DFT results

[r2SCAN meta-GGA] amorphous InGaZnO4 of low density (5.24 g/cm³), O atom (bonded to 1 In, 1 Ga and 1 Zn; 2.42 Å from the defect) at an O vacancy (charge +2; the missing O was bonded to 1 In, 1 Ga and 1 Zn; nearest metals In at 2.3 Å, Zn at 2.4 Å, Ga at 2.8 Å, In at 3.1 Å and Ga at 3.4 Å) (remark: not checked against measurements; a learned potential made the glass; without the cell's charged background, about 0.2 eV higher per unit of positive charge; with the core hole its sign may differ): initial-state O 1s binding-energy shift (relative to its element's mean in the defect-free film) = 0.18 eV, initial-state O 1s binding-energy shift (relative to the same atom without the defect) = 0.64 eV